compound; space group; case; theory; remark; result
F_O in amorphous Ga-Zn oxide (Ga:Zn = 1:5); -; in place of an O atom that had two Zn neighbors at 1.88 and 1.90 Å and one Ga neighbor at 1.98 Å; HISS; "a learned potential made the glass; not checked against measurements; one site in one model"; transition level ε(+/−) measured down from the CBM -0.73 eV
TiCl4 adsorption on fluorinated bixbyite In2O3(111), bridging F coverage 3.4 nm⁻²; -; coverage 0.56 × 10¹⁴ cm⁻², molecular state; r2SCAN+rVV10; a bond of the surface opens; "surface deformation energy 3.71 eV; energy cost of distorting the adsorbate from its free geometry to its adsorbed geometry 2.58 eV; interaction energy between the deformed adsorbate and the deformed surface -8.47 eV; nonlocal dispersion component of E_ads -0.53 eV; change in zero-point vibrational energy on adsorption 0.03 eV; highest harmonic ν̃ of the adsorbate 572 cm-1"
Pca2_1 HfO2 (101) slab in vacuum (12 cation layers); -; c-axis polarization, per 36 Å² cell: 1 extra F⁻ on the positive side, 1 F in place of O on the negative side; r2SCAN+rVV10; not checked against measurements; "avg. cation Bader charge, cation layer no. 1 from positive polar face 2.61 e; avg. cation Bader charge, cation layer no. 2 from positive polar face 2.65 e; avg. cation Bader charge, cation layer no. 3 from positive polar face 2.67 e; avg. cation Bader charge, cation layer no. 4 from positive polar face 2.66 e; avg. cation Bader charge, cation layer no. 5 from positive polar face 2.66 e; avg. cation Bader charge, cation layer no. 6 from positive polar face 2.66 e"
reaction IrCp(CO)2(g) + 23/2 O3(g) → Ir(s) + 5 CO2(g) + 2 CO(g) + H2(g) + 23/2 O2(g) + 3/2 H2O(g); -; -; RPBE//rev-vdW-DF2; this method missed its lab check, putting depositions too far uphill; "ZPE-uncorrected reaction energy (electronic energies only) -39.34 eV; Gibbs free energy of reaction at 200 °C and 1 bar partial pressure of each gas -45.08 eV; Gibbs free energy of reaction at 300 °C and 1 bar partial pressure of each gas -46.27 eV; Gibbs free energy of reaction at 400 °C and 1 bar partial pressure of each gas -47.44 eV"
amorphous Al2O3 with 7.2 OH per nm²; -; "surface Al atom (bonded to 5 O; 1.4 Å below the surface's top heavy atom)"; PBEsol ΔSCF on r2SCAN+rVV10 geometries; "one small patch, and a learned potential made the glass; the surface is metastable, as it has a lower form"; Al 2p3/2 binding energy shift relative to the substrate peak 0.21 eV
gas-phase dissociative ionization e⁻ + nBuOH → nPr + CH2OH⁺ + 2 e⁻; -; parent molecule: 1-butanol; ωB97M-V//ωB97X-D3(BJ); -; thermochemical reaction threshold ΔE(0 K) 11.09 eV
Rh; Fm-3m; randomly placed Al atoms on Rh sites, 5.8 per 100 lattice sites; PBEsol; -; "root-mean-square displacement of atoms from their ideal lattice positions 0.02 angstrom; largest principal strain against the perfect crystal at equal volume (in any cell, uncertain by up to 2 points) 0.1 %"
amorphous InGaZnO4 of low density (4.75 g/cm³); -; "O atom (bonded to 1 In, 1 Ga and 2 Zn; 3.26 Å from the defect) at an O vacancy holding one H (charge -1; as H on metal; the missing O was bonded to 1 In, 2 Ga and 1 Zn; nearest metals Ga at 1.9 Å, Ga at 2.2 Å, In at 2.3 Å, Ga at 2.9 Å and Zn at 3.0 Å)"; r2SCAN; "not checked against measurements; a learned potential made the glass; metals trap two of the electrons, and in HSE06 such forms are almost never as stable as charge +1; without the cell's charged background, about 0.2 eV higher per unit of positive charge; with the core hole its sign may differ"; "initial-state chemical shift of the O 1s binding energy from its mean in the defect-free film 0.28 eV; initial-state contribution to the O 1s binding energy shift, referenced to the same atom with no defect present -0.20 eV"
low quartz (SiO2); -; substitutional Mg impurity at the Si site (Mg_Si), charge -1, spin 1/2, about C1 symmetry, nucleus: Si with 4 O at 1.60 to 1.65 Å, 1.65 Å from the atom with the most spin; HSE06; "HSE06, which gave the structure, may spread the hole too far; the isotropic part lacks core polarization"; "²⁹Si A-tensor principal component of least magnitude 32.4 MHz; ²⁹Si principal hyperfine coupling constant (intermediate in magnitude) 35.6 MHz; largest-magnitude principal component of A(²⁹Si) 35.9 MHz"
Ni-terminated δ-Ni2Si(100) with Pt substituted for one Ni atom 0.7 Å below the surface; -; indices refer to a cell with b < a < c; RPBE on rescaled rev-vdW-DF2 geometries; the same calculation in rev-vdW-DF2 missed its lab check on pure metals; energy change on moving the impurity to this site from an equivalent site 3.8 Å below the surface -0.48 eV
clean W(110); -; "reaction HfCp(NMe2)3 → C11H22HfN3* + H* (by C-H scission; HfCp(NMe2)3 = (cyclopentadienyl)tris(dimethylamido)hafnium) at a full inhibitor layer of ethanol (bound by EtOH → C2H5O* + ½ H2; 6.7 per nm²), less one molecule per cell,, supercell area 1.48 nm², p_gas = 10 Pa"; transition-state theory on optB88-vdW//r2SCAN+rVV10; "not checked against measurements; its electronic state is in doubt; the inhibitors move aside, over an unknown barrier; the reference layer relaxed to a lower form; with estimated vibrations"; "Arrhenius parameter E_a for the rate constant from the adsorbed state at 250 °C 2.31 eV; log10 of the rate constant from the adsorbed state in s⁻¹ at 250 °C -14.1"
3L-WSe2 with AbA/CaC/AbA stacking order; -; stacking listed bottom to top, anions in uppercase, symmetric dual-gate doping, electronic temperature 300 K, fixed atomic positions; r2SCAN+rVV10; not checked against measurements; "p_1/p_tot (layers numbered from the bottom) at hole doping p_tot = 3×10¹³ cm⁻² 0.27; p_2/p_tot (layers numbered from the bottom) at hole doping p_tot = 3×10¹³ cm⁻² 0.45; p_3/p_tot (layers numbered from the bottom) at hole doping p_tot = 3×10¹³ cm⁻² 0.27; p_1/p_tot (layers numbered from the bottom) at hole doping p_tot = 1×10¹³ cm⁻² 0.24; p_2/p_tot (layers numbered from the bottom) at hole doping p_tot = 1×10¹³ cm⁻² 0.53; p_3/p_tot (layers numbered from the bottom) at hole doping p_tot = 1×10¹³ cm⁻² 0.24"